crystal & symmetry & method & atomic volume [A^3/atom] \\
\hline
AgCuAu₂Sn₂ & Cmcm & RPBE & 20.6 \\